crystal; space group; method; computed least direct gap [eV]
CaBi₂S₄; R-3m, rhombohedral; r2SCAN; 1.25
Sc₅SbS₅Cl₈; Pm, monoclinic; HSE06; 2.90